DFT results

r2SCAN with HSE06's shift predicts that a-Si19.6La10.5Ti4.9O64.9 (remark: a learned potential made the glass) has a calculated Tauc-plot optical bandgap of 4.54 eV and a RI at 633 nm of 1.800.
r2SCAN with HSE06's shift gives a-Hf22.9Zr6.2Nb3.6O67.3 (remark: a learned potential made the glass) a calculated Tauc-plot optical bandgap of 4.58 eV and a RI at 633 nm of 2.149.
r2SCAN with HSE06's shift predicts that a-Zr–Hf–La–O–N (19.2 at.% Zr, 15.4 at.% Hf, 3.8 at.% La, 34.4 at.% O and 27.1 at.% N) (remark: a learned potential made the glass) has a calculated Tauc-plot optical bandgap of 3.15 eV and a RI at 633 nm of 2.506.
r2SCAN with HSE06's shift predicts that a-Nb12.9Hf9.7La6.5Ti3.2O67.7 (remark: a learned potential made the glass) has a calculated Tauc-plot optical bandgap of 4.38 eV and a RI at 633 nm of 2.147.
r2SCAN with HSE06's shift gives amorphous In20Ge15As12Te53 (remark: a learned potential made the glass; this method failed a lab check: Tauc gap, between like materials) a calculated Tauc-plot optical bandgap of 0.671 eV.
r2SCAN with HSE06's shift predicts that a-Si–B–O–N (30.4 at.% Si, 9.6 at.% B, 30 at.% O and 30 at.% N) (remark: a learned potential made the glass) has a calculated Tauc-plot optical bandgap of 5.17 eV and a RI at 633 nm of 1.760.
r2SCAN with HSE06's shift gives a-Zr16.9Ti10.7Bi5.2Al1.7O65.5 (remark: a learned potential made the glass) a calculated Tauc-plot optical bandgap of 3.98 eV and a RI at 633 nm of 2.260.
r2SCAN with HSE06's shift predicts that a-Sb3Te2 (remark: a learned potential made the glass; this method failed a lab check: Tauc gap, between like materials) has a calculated Tauc-plot optical bandgap of 0.448 eV.
r2SCAN with HSE06's shift predicts that a-Ti22.3Nb6.1Hf3.9O67.7 (remark: a learned potential made the glass) has a calculated Tauc-plot optical bandgap of 4.09 eV and a RI at 633 nm of 2.334.
r2SCAN with HSE06's shift predicts that a-Sn15.8Al10.8Si5In4.3O64.2 (remark: a learned potential made the glass) has a calculated Tauc-plot optical bandgap of 3.07 eV and a RI at 633 nm of 1.884.
r2SCAN with HSE06's shift gives amorphous Al50Si50 oxide (remark: a learned potential made the glass) a calculated Tauc-plot optical bandgap of 6.29 eV and a RI at 633 nm of 1.552.
r2SCAN with HSE06's shift predicts that a-SiAsSe (atomic ratio Si:As:Se = 48:22:30) (remark: a learned potential made the glass; this method failed a lab check: Tauc gap, between like materials) has a calculated Tauc-plot optical bandgap of 1.71 eV.
r2SCAN with HSE06's shift gives a-Hf19.8Al16.2O64 (remark: a learned potential made the glass) a calculated Tauc-plot optical bandgap of 5.68 eV and a RI at 633 nm of 1.950.
r2SCAN with HSE06's shift gives amorphous Zn72W15Ge13 oxide (remark: a learned potential made the glass) a calculated Tauc-plot optical bandgap of 3.44 eV and a RI at 633 nm of 1.960.
r2SCAN with HSE06's shift gives a-Si26.3Ge7O66.7 (remark: a learned potential made the glass) a calculated Tauc-plot optical bandgap of 5.97 eV and a RI at 633 nm of 1.503.
r2SCAN with HSE06's shift gives a-Si–Al–Y–O–N (20.6 at.% Si, 9.1 at.% Al, 8.4 at.% Y, 50.7 at.% O and 11.1 at.% N) (remark: a learned potential made the glass) a calculated Tauc-plot optical bandgap of 5.36 eV and a RI at 633 nm of 1.733.